Calculated properties

the study of doping limits (r²SCAN+rVV10, against HSE06's band edges) run on La2SrSe4 (I-42d) finished: n-type doping limit below the conduction-band bottom = 0.03 eV, p-type doping limit above the valence-band top = 1.09 eV